Simulation summary

1. eta-Ti3Cu3O, Se_O, 1 out of 4: optPBE-vdW (remark: doubtful: it includes the strain energy of another functional's geometry) substitution energy 5.33 eV
2. infinite-layer SrCuO2 (P4/mmm), Sc_Sr, 1 out of 8: TM density of states within about 0.4 eV of the Fermi level 0.175 states/eV per atom
3. ZnCdHg3STe4 (Cm): MS-PBEl (remark: doubtful: it includes the strain energy of another functional's geometry) energy of formation -0.30 eV/atom
4. LaCu3Ga4 (P4/mmm), neutral Cu-on-Ga antisite, 32-atom cell, from the pure elements: r²SCAN-L (remark: doubtful: it includes the strain energy of another functional's geometry) defect formation energy 0.62 eV
5. SrPb2O2Cl2 (C2/m), neutral V_Sr, simulation box of 28 atoms: LDA net spin moment of the cell 2 μB, largest spin moment on one atom 0.198 μB
6. Cu6TaVTe8 (P-4m2): PBEsol0 theoretical widest gap near the Fermi level 2.065 eV, theoretical gap between filled and empty levels 2.065 eV
7. Ba2MgAl3Ge4 (C222), Cd_Al (5-fold site), 1 out of 9: LDA (remark: doubtful: it includes the strain energy of another functional's geometry) substitution energy 0.08 eV
8. YSc6Se8 (I4/mmm), I substituting for Se (6-fold site), 1 in 16: LDA density of states within about 0.4 eV of the Fermi level 0.441 states/eV per atom
9. La6GeTe3S2 (C2/m), (010) slab, 6.4 Å thick: LDA work function 2.90 eV
10. LaY3Zr4O14 (R-3m): r²SCAN (remark: doubtful) hole mass (harmonic mean over directions) 0.906 m_e
11. Cs2Sr2AsSb (P4mm), neutral Sr interstitial, 24-atom cell: DD-RSH-CAM (remark: doubtful) theoretical widest gap near the Fermi level 1.096 eV
12. Pt3AgCu8, (001) film, about 13 Å thick ({111} on the underlying cubic axes), with Ni for the outermost Cu: HISS spin polarisation near the Fermi level 2.15 %
13. SrAgTeF (P4/nmm), P_Te, 1 out of 8: r²SCAN lattice constant a 4.309 Å, lattice constant c 9.617 Å, mean distance from the doped site to its 4 nearest neighbours 2.590 Å, change in volume per atom -1.833 %
14. Sc3RuAg2 (P4/mmm), neutral Sc vacancy (14-fold site), 24-atom cell, from the pure elements: SG4 (remark: doubtful: it includes the strain energy of another functional's geometry) defect formation energy 2.14 eV
15. SrMgPd4Sn2 (R-3m): MACE-MPA-0 (machine-learned potential) (remark: without LO-TO splitting) top optical phonon 284 cm-1
16. RuSbP (Pmn2_1), (010) slab, 11.1 Å thick: SevenNet-0 (machine-learned potential) surface energy 0.86 J/m2